DFT results

| formula | space group | system | method | remark | surface energy γ [J m⁻²] |
|---|---|---|---|---|---|
| α-quartz germania(0001) | - | 7.6 Å thick | DFT (r2SCAN) | doubtful: it includes the strain energy of another functional's geometry | 1.0 |
| Ge2SiC(11-20) | P3m1 | 5.3 Å thick | DFT (r2SCAN) | - | 1.0 |
| Mg3Cd intermetallic | Pm-3m | (111) facet, 7.5 Å thick | DFT (LDA) | - | 0.7 |
| TaNiAl2 intermetallic | I-4m2 | (100) facet, 7.6 Å thick | PW91 | doubtful: it includes the strain energy of another functional's geometry | 1.8 |
| SnS2 | I-42d | (110) surface, 11.7 Å film | DFT-PBEsol | - | 0.6 |
| indium aluminum arsenide (InAl2As3) | P3m1 | (11-20) facet, 4.1 Å thick | WC | doubtful: it includes the strain energy of another functional's geometry | 0.6 |
| B2 VMn(110) | - | 4.0 Å thick | PET-OMAD-S (machine-learned potential) | - | 3.0 |
| In2AlP2As | P3m1 | (11-20) surface, 8.3 Å film | SevenNet-0 (machine-learned potential) | - | 0.5 |